First-principles data

crystal & space group & functional & result \\
\hline
LaMgGa & Pnma & r²SCAN & absorption cross section per unit volume of a small sphere in water from 400 to 700 nm 16 μm²/μm³; absorption cross section per unit volume of a small sphere in water from 700 to 1350 nm 4.8 μm²/μm³ \\
Cs3TlCe2S6 & C2/m & r2SCAN+rVV10 & average net Bader charge per Cs atom 0.79 e; average net Bader charge per Tl atom 0.57 e; average net Bader charge per Ce atom 1.96 e; average net Bader charge per S atom -1.14 e \\
C6H2N6O2 & P2_1/c & r2SCAN+rVV10 & conduction-band effective mass 21.00 m₀ \\
ordered Zr0.8Ti0.2 & Ibam & r²SCAN & free-carrier plasma energy without interband screening 2.45 eV; lowest principal unscreened plasma frequency 2.40 eV; lowest plasmon excitation energy 16.41 eV; plasmonic quality factor −ε1/ε2 at 633 nm 0.02; solar absorptance of an opaque sample 38 %; luminous transmittance of a 10 nm thick film 17 % \\
BaIrSi2 & R-3m & r²SCAN & spectral width of the hyperbolic regime 0.00 eV; average interband dielectric loss factor ε″ over the 800–2500 nm band 27 \\
Ra2BiFeO6 & Fm-3m & r2SCAN+U shifted to the HSE06 gap & zero-frequency electronic refractive index 2.51; ε∞ 6.28; n at 589 nm 3.03; absorption threshold for vertical transitions at α = 1 μm⁻¹ 1.62 eV; theoretical absorption onset energy minus bandgap 0.73 eV; absorption threshold for vertical transitions at α = 10 μm⁻¹ 2.14 eV \\
KNaTiO3 & C2/c & HSE & theoretical minimum direct band gap 5.46 eV; theoretical E_gap with SO coupling 5.44 eV \\
Ca2Al & I4/mmm & r²SCAN & wavelength at the reflectance minimum 470 nm; reflectivity at the dip 41 % \\